DFT results

At the r²SCAN level, KAuS$_{2}$ in Pbam, no. 55 (no spin) shows a volume of 25 Å³/atom.